LAK on r²SCAN geometries run on amorphous In-Zn oxide (In:Zn = 5:1), In atom (with a share of the trapped electrons; neighbours O at 2.06, 2.14 and 2.21 Å; nearest metal In at 2.94 Å; 1.52 Å from the defect) at an O vacancy with one H 2.8 Å away (charge -1; as H on metal; the missing O was bonded to 3 In; the metals nearest to the vacant site are In at 1.5 Å, In at 1.9 Å, In at 2.3 Å, In at 2.8 Å and In at 3.4 Å) (remark: such values missed their lab check, which had only other elements; a learned potential made the glass; metals trap two of the electrons, and in HSE06 such forms are almost never as stable as charge +1; the sign means little, as η is near 1) finished: C_Q (e²qQ/h) of ¹¹⁵In = -232 MHz, quadrupolar asymmetry parameter ηQ = 0.90
LAK on r²SCAN geometries run on amorphous-phase In₂O₃, In atom (bonded to 5 O at 2.08 to 2.16 Å), defect-free, quenched sample 7 (remark: such values missed their lab check, which had only other elements; a learned potential made the glass) finished: C_Q (e²qQ/h) of ¹¹⁵In = 166 MHz
LAK on r²SCAN geometries run on In-Ga-Zn oxide (amorphous, 2:1:3 metal atomic ratio), In atom (bonded to 6 O; 3.96 Å from the defect) at an O vacancy (charge 0; the missing O was bonded to 2 In and 2 Zn; nearest metals In at 1.6 Å, Zn at 1.8 Å, In at 2.3 Å, Zn at 2.5 Å and Zn at 3.4 Å) (remark: such values missed their lab check, which had only other elements; a learned potential made the glass) finished: C_Q (e²qQ/h) of ¹¹⁵In = 142 MHz
LAK on r²SCAN geometries run on In-Ga-Zn oxide (amorphous, 3:2:1 metal atomic ratio), In atom (neighbours O at 2.07, 2.11, 2.20, 2.23 and 2.36 Å; H at 1.79 Å; nearest metal Ga at 2.92 Å; 1.79 Å from the defect) at interstitial H (charge -1; as H on metal; nearest metals In at 1.8 Å, Ga at 2.0 Å, Zn at 2.0 Å, Ga at 2.8 Å and Ga at 3.1 Å) (remark: such values missed their lab check, which had only other elements; a learned potential made the glass; usually not the lowest form at this charge; the sign means little, as η is near 1) finished: C_Q (e²qQ/h) of ¹¹⁵In = -241 MHz, quadrupolar asymmetry parameter ηQ = 0.96
r²SCAN run on amorphous In-Ga-Zn oxide (In:Ga:Zn = 10:1:1), In atom (bonded to 5 O; 3.16 Å from the defect) at an O vacancy holding two H (charge 0; as two H on metals; the missing O was bonded to 2 In and 1 Ga; nearest metals In at 1.8 Å, In at 2.1 Å, Ga at 2.9 Å, In at 3.2 Å and In at 3.5 Å) (remark: such values missed their lab check, which had only other elements; a learned potential made the glass) finished: C_Q (e²qQ/h) of ¹¹⁵In = -219 MHz, quadrupolar asymmetry parameter ηQ = 0.55
LAK on r²SCAN geometries run on amorphous In-Zn oxide (In:Zn = 2:1), In atom (bonded to 5 O at 2.06 to 2.34 Å), defect-free, quenched sample 3 (remark: such values missed their lab check, which had only other elements; a learned potential made the glass) finished: C_Q (e²qQ/h) of ¹¹⁵In = -239 MHz
r²SCAN run on In-Ga-Zn oxide (amorphous, 3:1:1 metal atomic ratio), In atom (bonded to 6 O; 3.71 Å from the defect) at an O vacancy holding one H (charge +1; as H on metal; the missing O was bonded to 4 In; nearest metals In at 2.1 Å, In at 2.2 Å, In at 2.6 Å, In at 2.6 Å and In at 3.7 Å) (remark: such values missed their lab check, which had only other elements; a learned potential made the glass; the sign means little, as η is near 1) finished: C_Q (e²qQ/h) of ¹¹⁵In = 183 MHz, quadrupolar asymmetry parameter ηQ = 0.96
r²SCAN run on In-Ga-Zn oxide (amorphous, 3:1:2 metal atomic ratio), In atom (bonded to 6 O; 3.95 Å from the defect) at interstitial H (charge -1; as a hydroxyl; nearest metals In at 2.5 Å, In at 2.6 Å, Zn at 2.6 Å, Zn at 2.7 Å and Zn at 2.7 Å) (remark: such values missed their lab check, which had only other elements; a learned potential made the glass; metals trap two of the electrons, and in HSE06 such forms are almost never as stable as charge +1; includes a lasting rearrangement of the glass) finished: C_Q (e²qQ/h) of ¹¹⁵In = -152 MHz, quadrupolar asymmetry parameter ηQ = 0.64
HSE06 on r²SCAN geometries run on amorphous indium-gallium oxide (1:5 In:Ga), In atom (bonded to 5 O; to 6 O without the defect; 2.30 Å from the defect) at an O vacancy (charge +2; the missing O was bonded to 1 In and 2 Ga; nearest metals Ga at 2.2 Å, In at 2.3 Å, Ga at 2.7 Å, Ga at 2.9 Å and Ga at 3.3 Å) (remark: such values missed their lab check, which had only other elements; a learned potential made the glass) finished: C_Q (e²qQ/h) of ¹¹⁵In = 217 MHz
r²SCAN with semicore states run on amorphous indium-gallium oxide (1:2 In:Ga), In atom (bonded to 6 O at 2.12 to 2.25 Å), defect-free, quenched sample 4 (remark: such values missed their lab check, which had only other elements; a learned potential made the glass) finished: C_Q (e²qQ/h) of ¹¹⁵In = 124 MHz
r²SCAN run on In-Ga-Zn oxide (amorphous, 1:4:1 metal atomic ratio), In atom (bonded to 5 O; 3.34 Å from the defect) at an O vacancy holding one H (charge -1; as H on metal; the missing O was bonded to 3 Ga; nearest metals Ga at 1.6 Å, Ga at 1.7 Å, Ga at 2.1 Å, Ga at 3.4 Å and Ga at 3.5 Å) (remark: such values missed their lab check, which had only other elements; a learned potential made the glass; metals trap two of the electrons, and in HSE06 such forms are almost never as stable as charge +1) finished: C_Q (e²qQ/h) of ¹¹⁵In = 294 MHz, quadrupolar asymmetry parameter ηQ = 0.66
r²SCAN with semicore states run on In-Ga-Zn oxide (amorphous, 1:2:1 metal atomic ratio), In atom (bonded to 6 O at 2.08 to 2.37 Å), defect-free, quenched sample 8 (remark: such values missed their lab check, which had only other elements; a learned potential made the glass) finished: C_Q (e²qQ/h) of ¹¹⁵In = 210 MHz
LAK on r²SCAN geometries run on amorphous indium-gallium oxide (2:1 In:Ga), In atom (bonded to 5 O; 3.54 Å from the defect) at interstitial H (charge +1; as a hydroxyl; nearest metals In at 2.5 Å, In at 2.5 Å, In at 2.8 Å, In at 3.0 Å and In at 3.1 Å) (remark: such values missed their lab check, which had only other elements; a learned potential made the glass) finished: C_Q (e²qQ/h) of ¹¹⁵In = 243 MHz
HSE06 on r²SCAN geometries run on amorphous indium-gallium oxide (1:1 In:Ga), In atom (bonded to 5 O; 3.74 Å from the defect) at an O vacancy (charge +2; the missing O was bonded to 1 In and 2 Ga; nearest metals Ga at 1.7 Å, Ga at 1.8 Å, In at 2.1 Å, Ga at 2.9 Å and Ga at 3.2 Å) (remark: such values missed their lab check, which had only other elements; a learned potential made the glass; includes a lasting rearrangement of the glass; the sign means little, as η is near 1) finished: C_Q (e²qQ/h) of ¹¹⁵In = -257 MHz
r²SCAN run on amorphous indium-zinc oxide (1:3 In:Zn), In atom (neighbours O at 2.11, 2.15 and 2.26 Å; H at 1.84 and 1.87 Å; nearest metal In at 3.18 Å; 1.74 Å from the defect) at an O vacancy holding two H (charge 0; as two H on metals; the missing O was bonded to 3 In and 1 Zn; nearest metals In at 1.7 Å, Zn at 2.3 Å, In at 2.4 Å, In at 2.7 Å and In at 3.6 Å) (remark: such values missed their lab check, which had only other elements; a learned potential made the glass) finished: C_Q (e²qQ/h) of ¹¹⁵In = 235 MHz, quadrupolar asymmetry parameter ηQ = 0.66
LAK on r²SCAN geometries run on In-Ga-Zn oxide (amorphous, 4:1:1 metal atomic ratio), In atom (bonded to 6 O at 2.08 to 2.45 Å), defect-free, quenched sample 7 (remark: such values missed their lab check, which had only other elements; a learned potential made the glass) finished: C_Q (e²qQ/h) of ¹¹⁵In = -212 MHz